Computed values

Q: What does DFT (r2SCAN) give for the Sr-Cu-Ga compound SrCuGa [P-62m, hexagonal]?
A: The absorptive part of the interband relative permittivity at 3 eV is 8.0 and the absorptive part of the interband relative permittivity at 5 eV is 4.4.